DFT-PBEsol gives NaCuO in P4/mmm, No. 123 a calculated band gap of 0.41 eV.
DFT-PBEsol gives LaSb$_5$O$_{12}$ in R-3m, No. 166 ((0001)-plane biaxial strain: +2.4%) (remark: doubtful) an electron effective mass of 1.52 m_e.